Computed values

Q: What does r2SCAN meta-GGA give for Si on Hf's site next to Si on Hf's site in monoclinic HfO2 (space group P21/c) (charge +1, C1 symmetry, atom: the defect's Si with the shorter distance to its nearest O, with 4 O as neighbours)?
A: The single-atom spring constant k_max along the stiffest direction with all other atoms clamped is 40.9 eV/Å², the self-force constant along the middle principal axis with the rest of the lattice frozen is 40.0 eV/Å² and the lowest eigenvalue of the single-atom Hessian (all other atoms frozen) is 27.4 eV/Å².

Task: estimate the r2SCAN meta-GGA result for an O–O defect pair (O(i)–O(i)) in α-aluminium oxide (charge +2, C1 symmetry, atom: the defect's O with the longer distance to its nearest O, with 1 O and 2 Al as neighbours).
Answer: single-atom spring constant k_max along the stiffest direction with all other atoms clamped 40.8 eV/Å², self-force constant along the middle principal axis with the rest of the lattice frozen 28.8 eV/Å² and lowest eigenvalue of the single-atom Hessian (all other atoms frozen) 8.26 eV/Å²

Q: What does r2SCAN meta-GGA give for a P–B defect pair (P(Si)–B(Si)) in 3C-carborundum (space group F-43m, cubic) (3C polytype, charge 0, Cs symmetry, atom: the defect's P, with 4 C as neighbours)?
A: The single-atom spring constant k_max along the stiffest direction with all other atoms clamped is 30.1 eV/Å², the self-force constant along the middle principal axis with the rest of the lattice frozen is 30.0 eV/Å² and the lowest eigenvalue of the single-atom Hessian (all other atoms frozen) is 28.3 eV/Å².

Task: estimate the r2SCAN meta-GGA result for a Sn–N defect pair (Sn(Ga)–N(As)) in gallium(III) arsenide (charge -1, C3v symmetry, atom: the defect's N, with 3 Ga as neighbours).
Answer: single-atom spring constant k_max along the stiffest direction with all other atoms clamped 17.4 eV/Å², self-force constant along the middle principal axis with the rest of the lattice frozen 17.3 eV/Å² and lowest eigenvalue of the single-atom Hessian (all other atoms frozen) 1.54 eV/Å²

Q: What does r2SCAN meta-GGA give for a Si–F defect pair (Si(Zr)–F(O)) in m-zirconium oxide (charge +1, at a 3-fold site of O, C1 symmetry, atom: the defect's F, with 2 Zr, 2 O and 1 Si as neighbours)?
A: The single-atom spring constant k_max along the stiffest direction with all other atoms clamped is 9.03 eV/Å², the self-force constant along the middle principal axis with the rest of the lattice frozen is 7.98 eV/Å² and the lowest eigenvalue of the single-atom Hessian (all other atoms frozen) is 2.80 eV/Å².

Task: estimate the r2SCAN meta-GGA result for Al on Zn's site next to Mg on Zn's site in wurtzite ZnO (space group P63mc) (charge +1, Cs symmetry, atom: the defect's Mg, with 4 O as neighbours).
Answer: single-atom spring constant k_max along the stiffest direction with all other atoms clamped 14.6 eV/Å², self-force constant along the middle principal axis with the rest of the lattice frozen 13.7 eV/Å² and lowest eigenvalue of the single-atom Hessian (all other atoms frozen) 12.1 eV/Å²

Task: estimate the r2SCAN meta-GGA result for a N–Mg defect pair (N(O)–Mg(Sc)) in cubic scandium(III) oxide (space group Ia-3, cubic) (charge 0, C1 symmetry, atom: the defect's N, with 1 O and 3 Sc as neighbours).
Answer: single-atom spring constant k_max along the stiffest direction with all other atoms clamped 21.4 eV/Å², self-force constant along the middle principal axis with the rest of the lattice frozen 11.1 eV/Å² and lowest eigenvalue of the single-atom Hessian (all other atoms frozen) 6.79 eV/Å²

Task: estimate the r2SCAN meta-GGA result for a vacancy–Si defect pair (Va(N)–Si(Al)) in aluminium nitride (charge 0, C3v symmetry, atom: the defect's Si, with 3 N as neighbours).
Answer: single-atom spring constant k_max along the stiffest direction with all other atoms clamped 20.1 eV/Å², self-force constant along the middle principal axis with the rest of the lattice frozen 17.3 eV/Å² and lowest eigenvalue of the single-atom Hessian (all other atoms frozen) 16.9 eV/Å²

Task: estimate the r2SCAN meta-GGA result for a Si–Al defect pair (Si(Ga)–Al(Ga)) in monoclinic gallia (charge +1, at a 6-fold site of Ga and a 4-fold site of Ga, Cs symmetry, atom: the defect's Si, with 4 O as neighbours).
Answer: single-atom spring constant k_max along the stiffest direction with all other atoms clamped 43.3 eV/Å², self-force constant along the middle principal axis with the rest of the lattice frozen 41.9 eV/Å² and lowest eigenvalue of the single-atom Hessian (all other atoms frozen) 37.2 eV/Å²

Task: estimate the r2SCAN meta-GGA result for a H–Hf defect pair (H(i)–Hf(La)) in hexagonal lanthanum(III) oxide (charge +2, C1 symmetry, atom: the defect's H, with 1 O, 1 Hf and 2 La as neighbours).
Answer: single-atom spring constant k_max along the stiffest direction with all other atoms clamped 35.1 eV/Å², self-force constant along the middle principal axis with the rest of the lattice frozen 4.27 eV/Å², lowest eigenvalue of the single-atom Hessian (all other atoms frozen) 3.00 eV/Å² and harmonic zero-point energy difference (H minus D) 89 meV

Task: estimate the r2SCAN meta-GGA result for interstitial H in zinc-blende GaP (space group F-43m) (charge +1, C3v symmetry, atom: the defect's H, with 1 P and 1 Ga as neighbours).
Answer: single-atom spring constant k_max along the stiffest direction with all other atoms clamped 20.5 eV/Å², self-force constant along the middle principal axis with the rest of the lattice frozen 0.47 eV/Å², lowest eigenvalue of the single-atom Hessian (all other atoms frozen) 0.46 eV/Å² and harmonic zero-point energy difference (H minus D) 54 meV

Q: What does r2SCAN meta-GGA give for a N–C defect pair (N(B)–C(B)) in h-boron nitride (space group P63/mmc, hexagonal) (at the measured lattice, charge -1, C1 symmetry, atom: the defect's N, with 2 N as neighbours) (remark: the structure may be metastable in r2SCAN)?
A: The single-atom spring constant k_max along the stiffest direction with all other atoms clamped is 28.6 eV/Å², the self-force constant along the middle principal axis with the rest of the lattice frozen is 23.5 eV/Å² and the lowest eigenvalue of the single-atom Hessian (all other atoms frozen) is 8.43 eV/Å².

Q: What does r2SCAN meta-GGA give for substitutional Al on the Ga site (Al(Ga)) in gallium(III) nitride (charge 0, C3v symmetry, atom: the defect's Al, with 4 N as neighbours)?
A: The single-atom spring constant k_max along the stiffest direction with all other atoms clamped is 21.8 eV/Å², the self-force constant along the middle principal axis with the rest of the lattice frozen is 21.7 eV/Å² and the lowest eigenvalue of the single-atom Hessian (all other atoms frozen) is 20.4 eV/Å².

Q: What does r2SCAN meta-GGA give for a vacancy–N defect pair (Va(Mg)–N(O)) in magnesia (charge +1, Cs symmetry, atom: the defect's N, with 1 O and 1 Mg as neighbours)?
A: The single-atom spring constant k_max along the stiffest direction with all other atoms clamped is 37.8 eV/Å², the self-force constant along the middle principal axis with the rest of the lattice frozen is 6.46 eV/Å² and the lowest eigenvalue of the single-atom Hessian (all other atoms frozen) is 4.51 eV/Å².

Task: estimate the r2SCAN meta-GGA result for B on Si's site next to Sb on Si's site in zinc-blende SiGe (space group F-43m) (an ordered alloy, charge 0, Cs symmetry, atom: the defect's B, with 4 Ge as neighbours).
Answer: single-atom spring constant k_max along the stiffest direction with all other atoms clamped 11.9 eV/Å², self-force constant along the middle principal axis with the rest of the lattice frozen 11.3 eV/Å² and lowest eigenvalue of the single-atom Hessian (all other atoms frozen) 11.1 eV/Å²

Q: What does r2SCAN meta-GGA give for a Se–Be defect pair (Se(P)–Be(In)) in indium(III) phosphide (charge 0, C3v symmetry, atom: the defect's Be, with 3 P and 1 Se as neighbours)?
A: The single-atom spring constant k_max along the stiffest direction with all other atoms clamped is 6.73 eV/Å², the self-force constant along the middle principal axis with the rest of the lattice frozen is 6.73 eV/Å² and the lowest eigenvalue of the single-atom Hessian (all other atoms frozen) is 2.90 eV/Å².

Q: What does r2SCAN meta-GGA give for C on S's site next to a vacancy of S in 2H-MoS2 (space group P63/mmc) (2H polytype, at the measured lattice, charge -1, Cs but nearly C3v symmetry, atom: the defect's C, with 3 Mo as neighbours)?
A: The single-atom spring constant k_max along the stiffest direction with all other atoms clamped is 22.2 eV/Å², the self-force constant along the middle principal axis with the rest of the lattice frozen is 21.4 eV/Å² and the lowest eigenvalue of the single-atom Hessian (all other atoms frozen) is 10.1 eV/Å².

Task: estimate the r2SCAN meta-GGA result for a vacancy–C defect pair (Va(O)–C(O)) in hafnium zirconate (space group Pc, monoclinic) (polar orthorhombic phase, Hf and Zr in alternate (001) planes, charge +3, at a 3-fold site of O, C1 symmetry, atom: the defect's C, with 1 O, 2 Hf and 1 Zr as neighbours).
Answer: single-atom spring constant k_max along the stiffest direction with all other atoms clamped 32.1 eV/Å², self-force constant along the middle principal axis with the rest of the lattice frozen 12.5 eV/Å² and lowest eigenvalue of the single-atom Hessian (all other atoms frozen) 6.47 eV/Å²

Task: estimate the r2SCAN meta-GGA result for interstitial H in Cu2O (space group Pn-3m) (charge 0, D2d symmetry, atom: the defect's H, with 4 Cu as neighbours).
Answer: single-atom spring constant k_max along the stiffest direction with all other atoms clamped 4.52 eV/Å², self-force constant along the middle principal axis with the rest of the lattice frozen 1.57 eV/Å², lowest eigenvalue of the single-atom Hessian (all other atoms frozen) 1.53 eV/Å² and harmonic zero-point energy difference (H minus D) 43 meV

Q: What does r2SCAN meta-GGA give for a S–Be defect pair (S(As)–Be(Ga)) in CuAu-I ordered GaInAs2 (In and Ga in alternate (001) planes (the real alloy is mostly random), charge 0, Cs symmetry, atom: the defect's Be, with 1 S and 3 As as neighbours)?
A: The single-atom spring constant k_max along the stiffest direction with all other atoms clamped is 5.93 eV/Å², the self-force constant along the middle principal axis with the rest of the lattice frozen is 5.68 eV/Å² and the lowest eigenvalue of the single-atom Hessian (all other atoms frozen) is 3.11 eV/Å².

Q: What does r2SCAN meta-GGA give for a Si–N defect pair (Si(Y)–N(O)) in bixbyite yttrium(III) oxide (charge +3, C1 symmetry, atom: the defect's Si, with 3 O and 1 N as neighbours)?
A: The single-atom spring constant k_max along the stiffest direction with all other atoms clamped is 46.2 eV/Å², the self-force constant along the middle principal axis with the rest of the lattice frozen is 38.8 eV/Å² and the lowest eigenvalue of the single-atom Hessian (all other atoms frozen) is 30.3 eV/Å².

Q: What does r2SCAN meta-GGA give for a N–B defect pair (N(Ge)–B(Ge)) in germanium (at the measured lattice, charge 0, C3v symmetry, atom: the defect's B, with 3 Ge as neighbours)?
A: The single-atom spring constant k_max along the stiffest direction with all other atoms clamped is 14.3 eV/Å², the self-force constant along the middle principal axis with the rest of the lattice frozen is 14.3 eV/Å² and the lowest eigenvalue of the single-atom Hessian (all other atoms frozen) is 4.63 eV/Å².